DFT results

crystal & system & method & remark & result \\
\hline
gallium zinc oxide (amorphous, 1 Ga per 5 Zn) & O atom (bonded to 4 Zn at 1.93 to 2.00 Å), pristine structure from quench run 5 & r²SCAN & such values missed their lab check; a learned potential made the glass & ¹⁷O NMR quadrupolar coupling parameter C_Q -1.84 MHz; η (EFG) 0.32 \\
gaseous SnH2(hmds) & name: (bis(trimethylsilyl)amido)dihydridotin & ωB97M-V//ωB97X-D3(BJ) & not checked against measurements & AEA 2.32 eV \\
reaction Rh(EtCp)(cod)* → Rh(cyclo[CCH2CH2CHCHCH2CH2CH])(EtCp)* + H* on Rh(211) precovered with 7.9 O per nm² & 1.78 nm² cell, cod: 1,5-cyclooctadiene & optB88-vdW//rev-vdW-DF2 & the same calculation in rev-vdW-DF2 missed its lab check on clean surfaces' barriers; the layer rearranges into a higher form than its reference, and a lower one may exist; it binds differently on the clean surface & coverage-induced shift of the transition-state energy from its clean-surface value, both relative to the gas phase 1.84 eV \\
hydroxylated hexagonal La$_{2}$O$_{3}$(0001) with a surface OH concentration of 10.0 × 10¹⁴ cm⁻² & reaction O-H* + Ti(NMe2)4 → O-Ti(NMe2)3* + HNMe2 (first ligand exchange), surface cell area 1.20 nm² & transition-state theory on rev-vdW-DF2//r²SCAN+rVV10 & r2SCAN+rVV10 missed its lab check on barriers & lg(k/s⁻¹), adsorbed state → TS, at 100 °C 10.9; lg(k/s⁻¹), adsorbed state → TS, at 200 °C 11.4; lg(k/s⁻¹), adsorbed state → TS, at 300 °C 11.7; lg(k/s⁻¹), adsorbed state → TS, at 400 °C 12.0 \\